Calculated properties

compound & system & functional & remark & thermodynamically stable charge state across the entire band gap of Si [e] \\
\hline
SiO$_{2}$ on (001) silicon (model 3) & Si dangling bond (backed by three Si, a centre of the Pb family) with N in place of the Si near the interface, 0.9 Å from interface 1 on the Si side & HISS & one site in one model; shallow levels aren't counted & 0.00 \\
Si dangling bond (backed by two Si and one O) with added F near the interface of HfO2/nitrided SiO2 on Si(001) & 0.4 Å beneath the top (001) surface of Si in contact with SiO$_{2}$, interface 1 & HISS & one site in one model; shallow levels aren't counted; a lower structure may be missing & 0.00 \\
Si dangling bond (backed by three Si) with added OH near the interface of HfO2 on Si(001) & in the silicon layer, 0.7 Å away from interface 2 with HfO$_{2}$, bottom (001) face & HISS & one site in one model; shallow levels aren't counted; a lower structure may be missing; the passivant also bonds to other atoms; a nearby site is lower; a lower state of another sort isn't counted & 0.00 \\
Si2N• center near the Si$_{3}$N$_{4}$/Si(001) interface & within non-crystalline Si$_{3}$N$_{4}$, 0.6 Å from interface no. 2 & TASK & one site in one model; shallow levels aren't counted & -1 \\
interface between Si$_{4}$O$_{5}$N$_{2}$ and Si(001) & Si dangling bond (backed by three Si, a model of the Pb1 centre) with added Cl near the interface, 1.1 Å from interface 2 on the Si side & HISS & one site in one model; shallow levels aren't counted; a lower structure may be missing & 0.00 \\